{"compound": "VRh6Pt", "space_group": "No. 123", "method": "r2SCAN", "average partial charge on vanadium by Bader partitioning [e]": 1.29, "average partial charge on rhodium by Bader partitioning [e]": -0.16, "average partial charge on platinum by Bader partitioning [e]": -0.33}
{"compound": "strontium hafnium oxide (SrHfO3)", "space_group": "No. 63", "method": "r2SCAN", "average partial charge on strontium by Bader partitioning [e]": 1.62, "average partial charge on hafnium by Bader partitioning [e]": 2.68, "average partial charge on oxygen by Bader partitioning [e]": -1.44}
{"compound": "Mg3PdBi", "space_group": "P21/m", "method": "r2SCAN", "average partial charge on magnesium by Bader partitioning [e]": 1.47, "average partial charge on palladium by Bader partitioning [e]": -2.70, "average partial charge on bismuth by Bader partitioning [e]": -1.72}
{"compound": "Ti4Pt5Al", "space_group": "No. 123", "method": "r2SCAN", "average partial charge on titanium by Bader partitioning [e]": 1.47, "average partial charge on platinum by Bader partitioning [e]": -1.53, "average partial charge on aluminum by Bader partitioning [e]": 1.76}
{"compound": "Ni4AlAs3", "space_group": "No. 187", "method": "r2SCAN", "average partial charge on nickel by Bader partitioning [e]": -0.34, "average partial charge on aluminum by Bader partitioning [e]": 1.89, "average partial charge on arsenic by Bader partitioning [e]": -0.18}
{"compound": "Zn2InSn2", "space_group": "P4/mbm", "method": "r2SCAN", "average partial charge on zinc by Bader partitioning [e]": -0.09, "average partial charge on indium by Bader partitioning [e]": 0.10, "average partial charge on tin by Bader partitioning [e]": 0.03}
{"compound": "AcAlIO6", "space_group": "P312", "method": "r2SCAN", "average partial charge on aluminum by Bader partitioning [e]": 2.59, "average partial charge on actinium by Bader partitioning [e]": 2.42, "average partial charge on iodine by Bader partitioning [e]": 2.98, "average partial charge on oxygen by Bader partitioning [e]": -1.33}
{"compound": "Ba6MgCu2", "space_group": "No. 71", "method": "r2SCAN", "average partial charge on barium by Bader partitioning [e]": 0.75, "average partial charge on magnesium by Bader partitioning [e]": -1.52, "average partial charge on copper by Bader partitioning [e]": -1.34}
{"compound": "Sr2Zn15Al2", "space_group": "No. 166", "method": "r2SCAN", "average partial charge on strontium by Bader partitioning [e]": 1.29, "average partial charge on zinc by Bader partitioning [e]": -0.22, "average partial charge on aluminum by Bader partitioning [e]": 0.35}
{"compound": "Ca2MnV2O8·2H2O", "space_group": "No. 2", "method": "r2SCAN+U", "average partial charge on calcium by Bader partitioning [e]": 1.64, "average partial charge on manganese by Bader partitioning [e]": 1.61, "average partial charge on vanadium by Bader partitioning [e]": 2.25, "average partial charge on oxygen by Bader partitioning [e]": -1.20, "average partial charge on hydrogen by Bader partitioning [e]": 0.64}
{"compound": "ReSbOF10", "space_group": "No. 65", "method": "r2SCAN+rVV10", "average partial charge on rhenium by Bader partitioning [e]": 3.38, "average partial charge on antimony by Bader partitioning [e]": 3.39, "average partial charge on oxygen by Bader partitioning [e]": -0.56, "average partial charge on fluorine by Bader partitioning [e]": -0.62}
{"compound": "CaMgSe2", "space_group": "No. 63", "method": "r2SCAN+rVV10", "average partial charge on calcium by Bader partitioning [e]": 1.49, "average partial charge on magnesium by Bader partitioning [e]": 1.67, "average partial charge on selenium by Bader partitioning [e]": -1.58}
{"compound": "Li3LaCe2S6", "space_group": "No. 12", "method": "r2SCAN", "average partial charge on lithium by Bader partitioning [e]": 0.92, "average partial charge on lanthanum by Bader partitioning [e]": 1.90, "average partial charge on cerium by Bader partitioning [e]": 1.86, "average partial charge on sulfur by Bader partitioning [e]": -1.40}
{"compound": "Pd14SnTe", "space_group": "P4/mmm", "method": "r2SCAN", "average partial charge on palladium by Bader partitioning [e]": -0.10, "average partial charge on tin by Bader partitioning [e]": 0.91, "average partial charge on tellurium by Bader partitioning [e]": 0.45}
{"compound": "Be", "space_group": "P63/mmc", "method": "r2SCAN", "average partial charge on beryllium by Bader partitioning [e]": 1.27}
{"compound": "KHg(OCN)3", "space_group": "No. 62", "method": "r2SCAN", "average partial charge on potassium by Bader partitioning [e]": 0.90, "average partial charge on mercury by Bader partitioning [e]": 1.08, "average partial charge on carbon by Bader partitioning [e]": 2.03, "average partial charge on oxygen by Bader partitioning [e]": -1.26, "average partial charge on nitrogen by Bader partitioning [e]": -1.43}
{"compound": "Sc2Nb3Ge3", "space_group": "No. 38", "method": "r2SCAN", "average partial charge on scandium by Bader partitioning [e]": 1.44, "average partial charge on niobium by Bader partitioning [e]": 0.60, "average partial charge on germanium by Bader partitioning [e]": -1.57}
{"compound": "bismuth arsenide (BiAs)", "space_group": "No. 225", "method": "r2SCAN+rVV10", "average partial charge on bismuth by Bader partitioning [e]": 0.70, "average partial charge on arsenic by Bader partitioning [e]": -0.70}
{"compound": "FrSnSb", "space_group": "No. 186", "method": "r2SCAN+rVV10", "average partial charge on francium by Bader partitioning [e]": 0.68, "average partial charge on tin by Bader partitioning [e]": 0.01, "average partial charge on antimony by Bader partitioning [e]": -0.69}
{"compound": "antifluorite K2O", "space_group": "Fm-3m", "method": "r2SCAN", "average partial charge on potassium by Bader partitioning [e]": 0.76, "average partial charge on oxygen by Bader partitioning [e]": -1.53}
{"compound": "PbCdSnBr6", "space_group": "No. 102", "method": "r2SCAN+rVV10", "average partial charge on lead by Bader partitioning [e]": 1.22, "average partial charge on cadmium by Bader partitioning [e]": 1.11, "average partial charge on tin by Bader partitioning [e]": 1.23, "average partial charge on bromine by Bader partitioning [e]": -0.59}
{"compound": "ScCuAl4", "space_group": "No. 63", "method": "r2SCAN", "average partial charge on scandium by Bader partitioning [e]": 1.44, "average partial charge on copper by Bader partitioning [e]": -3.25, "average partial charge on aluminum by Bader partitioning [e]": 0.45}
{"compound": "half-Heusler ZrPtSn", "method": "r2SCAN", "average partial charge on zirconium by Bader partitioning [e]": 1.76, "average partial charge on platinum by Bader partitioning [e]": -1.92, "average partial charge on tin by Bader partitioning [e]": 0.16}
{"compound": "MgIr4Si6", "space_group": "No. 121", "method": "r2SCAN", "average partial charge on magnesium by Bader partitioning [e]": 1.65, "average partial charge on iridium by Bader partitioning [e]": -2.04, "average partial charge on silicon by Bader partitioning [e]": 1.09}